Calculated properties

- gaseous C2H3F, name: fluoroethylene: binary-encounter-Bethe (BEB) theory on Hartree-Fock orbitals with an ωB97M-V threshold (remark: not checked against measurements) electron energy at the peak of the ionization cross section 90 eV
- gaseous n-C5H12, name: pentane: binary-encounter-Bethe (BEB) theory on Hartree-Fock orbitals with an ωB97M-V threshold (remark: not checked against measurements) electron energy at the peak of the ionization cross section 75 eV
- gaseous CH3Cl, name: chloromethane: binary-encounter-Bethe (BEB) theory on Hartree-Fock orbitals with an ωB97M-V threshold (remark: not checked against measurements) electron energy at the peak of the ionization cross section 71 eV
- gaseous GeF, name: fluorogermylidyne radical: binary-encounter-Bethe (BEB) theory on Hartree-Fock orbitals with an ωB97M-V threshold (remark: not checked against measurements) electron energy at the peak of the ionization cross section 69 eV
- gaseous CHF2O, name: difluoromethoxy radical: binary-encounter-Bethe (BEB) theory on Hartree-Fock orbitals with an ωB97M-V threshold (remark: not checked against measurements) electron energy at the peak of the ionization cross section 118 eV
- gaseous GeF3, name: trifluorogermyl radical: binary-encounter-Bethe (BEB) theory on Hartree-Fock orbitals with an ωB97M-V threshold (remark: not checked against measurements) electron energy at the peak of the ionization cross section 112 eV
- gaseous c-C5H10, name: cyclopentane: binary-encounter-Bethe (BEB) theory on Hartree-Fock orbitals with an ωB97M-V threshold (remark: not checked against measurements) electron energy at the peak of the ionization cross section 75 eV
- gaseous Ge2, name: digermanium: binary-encounter-Bethe (BEB) theory on Hartree-Fock orbitals with an ωB97M-V threshold (remark: not checked against measurements) electron energy at the peak of the ionization cross section 42 eV
- gaseous SiS, name: silicon monosulfide: binary-encounter-Bethe (BEB) theory on Hartree-Fock orbitals with an ωB97M-V threshold (remark: not checked against measurements) electron energy at the peak of the ionization cross section 54 eV
- gaseous Me2S2, name: dimethyl disulfide: binary-encounter-Bethe (BEB) theory on Hartree-Fock orbitals with an ωB97M-V threshold (remark: not checked against measurements) electron energy at the peak of the ionization cross section 66 eV
- gaseous CF3, name: trifluoromethyl radical: binary-encounter-Bethe (BEB) theory on Hartree-Fock orbitals with an ωB97M-V threshold (remark: not checked against measurements) electron energy at the peak of the ionization cross section 125 eV
- gaseous CF2, name: difluorocarbene: binary-encounter-Bethe (BEB) theory on Hartree-Fock orbitals with an ωB97M-V threshold (remark: not checked against measurements) electron energy at the peak of the ionization cross section 116 eV